Simulation summary

- Sc2Co2Pd2CdIn [P4mm], (100) surface: r²SCAN E_surf 1.49 J/m^2
- V11MnGa6N6 [P31m, No. 157]: r²SCAN rigidity modulus 113 GPa, Young modulus 272 GPa
- InNb2O6 [C2/m, No. 12]: r²SCAN+DMFT at 600 K, paramagnetic DMFT mass enhancement 1.04, Sommerfeld constant per formula unit calculated within DMFT 9.1 mJ/(mol K²), highest DMFT-calculated instantaneous local moment along the quantization axis 1.36 Bohr magnetons, maximum persistent local moment μ_loc (one Cartesian component, paramagnetic DMFT) 0.09 Bohr magnetons, DMFT gap in the paramagnetic phase 0.0 eV
- Te10S2O11 [Pmn21, No. 31], no spin: r²SCAN+rVV10 volume 20.1 Å3/atom
- TiBO3 [C2/c], double counting: following, bands: r2scan, kelvin: 600: r²SCAN+DMFT at 600 K percentage of magnetic-ion-derived states at the poorer edge of the DMFT gap E_g, reported as 0 if E_g is zero or set by a wide band 93 %
- Ba4CoFeN4 [P21/m, No. 11]: HSE06 calculated density 5.29 g/cc
- TaMn2Fe6 [I41/amd, No. 141]: r²SCAN rigidity modulus 92 GPa, Young modulus 234 GPa
- Zr2Te3F2 [P-1, No. 2]: r²SCAN+rVV10 calculated density 5.68 g/cc, energy above the lowest-energy combination of other phases 43 meV atom⁻¹, cohesive energy of the solid 5.13 eV atom⁻¹, density of states at the Fermi energy 0.10 per eV per atom